DFT results

When silicon–oxygen bond rupture by the combined action of HF and HCl in water for the Si(CH3)2(OH)–OSi(OH)3 cluster representing a low-k organosilicate (3 additional explicit water molecules, 1 M preassociated etchant, associative pathway) is calculated with ωB97M-V/SMD//B3LYP-D4 (remark: this method missed its lab check), the Gibbs energy of the reactant complex relative to the separated reactants (25 °C) is 2.3 kJ/mol, the Gibbs energy of the first transition state relative to the separated reactants (Si-F forms and 2 H transfers, 25 °C) is 39.5 kJ/mol, the Gibbs energy of the intermediate relative to the separated reactants (adduct, 25 °C) is 35.1 kJ/mol, the Gibbs energy of the second transition state relative to the separated reactants (Si-O breaks and 2 H transfers, 25 °C) is 53.5 kJ/mol and the Gibbs energy of the product complex relative to the separated reactants (25 °C) is -9.6 kJ/mol.
We ran harmonic transition-state theory on optB88-vdW//rev-vdW-DF2 on the reaction Rh(CH2CHCH2)(CO)2* → Rh(CO)2* + CH2CHCH2* on Si-terminated MnP-type RhSi(011) (axes b < a < c) precovered with 7.6 Cl per nm² (1.58 nm² cell) (remark: the same calculation in rev-vdW-DF2 missed its lab check on clean surfaces' barriers; the barrier may be too high, as the path starts above the reactants' lowest state; the layer rearranges into a higher form than its reference, and a lower one may exist; may be too fast, as any rise to the separated fragments isn't counted) and found that its log10 of the reaction probability per collision from the gas (300 °C, if the layer doesn't block it) is -3.3.